Calculated properties

With r²SCAN+rVV10, we obtain for SrAuScTe3 in P21/m a bulk modulus of 42 GPa.

Calculations on FePd₂ in I4/mmm with r2SCAN meta-GGA (remark: metallic, and in good metals electrons carry most of the heat) yield an electronic thermal conductivity by Wiedemann Franz at 300 K (PBEsol) of 320 W/(m K), a bulk over shear modulus of 4.11, a longitudinal sound speed of 4.67 km/s, a transverse sound speed of 2.00 km/s, a mean sound speed of 2.26 km/s, a Debye temperature of 277 K and a minimum lattice thermal conductivity of 0.82 W/(m K).

With r2SCAN meta-GGA, we obtain for La₄O₂Sn₃Sr₂ in I4/mmm (remark: metallic, and in good metals electrons carry most of the heat) a bulk over shear modulus of 1.84, a longitudinal sound speed of 4.04 km/s, a transverse sound speed of 2.27 km/s, a mean sound speed of 2.52 km/s, a Debye temperature of 241 K and a minimum lattice thermal conductivity of 0.49 W/(m K).

With r2SCAN meta-GGA, we obtain for Au₂Ga₂HfSc in P-6m2 a colour CIELAB (L*) of 77, a colour CIELAB (a*) of -1, a colour CIELAB (b*) of 7 and a colour CIELAB (C*) of 7.

Calculations on Ag₂Au₅Pt₂ in P-1 with r2SCAN meta-GGA yield a permittivity at 633 nm (ε1) of -9.4 and a permittivity at 633 nm (ε2) of 15.

Calculations on Ho-211 (BaCuHo₂O₅) with r2SCAN meta-GGA yield a formation energy of -3.0 eV/atom.

With r²SCAN+rVV10, we obtain for CHF₂KO₄S₂ in P2₁/c an electron density of states mass of 8.6 m_e, an effective density of conduction states at 300 K of 6.3e+20 per cm³, a distance to the next conduction band of 0.00 eV, a hole mass of 25 m_e, a hole density of states mass of 18 m_e and an effective density of valence states at 300 K of 1.9e+21 per cm³.

With r2SCAN meta-GGA, we obtain for CrB-type niobium monoboride an absorption of a small sphere in water (400 to 700 nm) of 14 μm²/μm³ and an absorption of a small sphere in water (700 to 1350 nm) of 4.6 μm²/μm³.